First-principles data

With HSE06-D3//r2SCAN+rVV10, we obtain for acetylacetone (enol) adsorbed on bare wurtzite ZnO(10-10) (coverage 0.75 per nm², intact) (remark: at best metastable, as a reacted form is lower in r2SCAN+rVV10) an adsorption energy (negative if bound) of -1.67 eV.

Calculations on EtCOOH adsorbed on hydroxylated α-Al2O3(0001), with 15.3 bridging OH per nm² (coverage 0.73 per nm², intact) with RPBE-D3//r2SCAN+rVV10 (remark: not checked against measurements) yield an adsorption energy (negative if bound) of -0.94 eV.

With r2SCAN on HSE06 geometries, we obtain for the V_O-Li_Zn complex in monoclinic InGaZnO4 (No. 10) (Ga and Zn ordered in rows, charge 0, spin 1/2, on the O site with 3 In and 1 Zn at a mean 2.12 Å, about Cs symmetry, nucleus: Li with 4 O at 1.91 to 2.00 Å, part of the defect, 3.93 Å from the atom with the most spin) (remark: this charge is never the stable one) an isotropic ⁷Li hyperfine coupling a of -1.73 MHz, an axial ⁷Li hyperfine coupling b (A∥ = a + 2b) of 0.69 MHz, a quadrupole coupling eQVzz/h of ⁷Li of -0.17 MHz and a net spin on the atom (in its Voronoi cell) of 0.037 electrons.

With ωB97M-V//ωB97X-D3(BJ), we obtain for gaseous Te(iPr)2 (name: diisopropyltellurium) (remark: not checked against measurements) a vertical ionization energy of 7.49 eV and an adiabatic ionization energy of 7.44 eV.

Calculations on the Si_Sn defect in rutile SnO2 (neutral, 1e20 defects/cm³) with PBEsol (partly with r2SCAN force constants) + T-matrix and Boltzmann transport (remark: the same calculation in r2SCAN missed its lab check) yield a mean phonon-defect scattering rate (1.5 THz) of 1.1 ns⁻¹, a mean phonon-defect scattering rate (2 THz) of 3.6 ns⁻¹, a mean phonon-defect scattering rate (3 THz) of 25 ns⁻¹, a mean phonon-defect scattering rate (4 THz) of 49 ns⁻¹, a mean phonon-defect scattering rate (6 THz) of 79 ns⁻¹ and a mean phonon-defect scattering rate (8 THz) of 140 ns⁻¹.

With r2SCAN+rVV10, we obtain for a single layer of NbOI2-type NbOI2 (relaxed from a polar start) (remark: not checked against measurements) a valence band maximum relative to the vacuum above (at X) of -5.535 eV and a conduction band minimum relative to the vacuum above (at Γ) of -4.408 eV.

With harmonic transition-state theory on r2SCAN+rVV10//rev-vdW-DF2, we obtain for the surface step RuF5* + AlCl3* → AlCl3F* + RuF4* on the aluminum-terminated (100) face of RuAl (remark: the same calculation in rev-vdW-DF2 missed its lab check on barriers) a log10 of the forward rate constant in s⁻¹ (200 °C, per site at unit coverages) of 6.5, a log10 of the forward rate constant in s⁻¹ (300 °C, per site at unit coverages) of 7.7, a log10 of the forward rate constant in s⁻¹ (400 °C, per site at unit coverages) of 8.6 and a log10 of the backward rate constant in s⁻¹ (300 °C, per site at unit coverages) of -12.1.

With r2SCAN, we obtain for V_O defect in the interface region of a-HfO2 on a-Al2O3 (5.1 Å into the amorphous Al2O3 from interface 2, at a site bonded to 3 Al) (remark: one site in one model; a metastable level in HSE06; not converged with the cell's size; a lower structure may be missing; the same calculation in HSE06 missed its lab check) a transition level above valence band of amorphous HfO2 (+2/+1) of 2.86 eV.